At the first-order quasi-harmonic phonons in HSE06 (with r2SCAN's k-mesh correction) level, Mg₄B₆O₁₂Te (I4̄3m, no. 217) shows a highest linear CTE in any direction at 300 K from HSE06 of 2.6 ppm/°C and a linear CTE max abs(αi) (HSE06, T = 300 K) of 2.6 ppm/°C.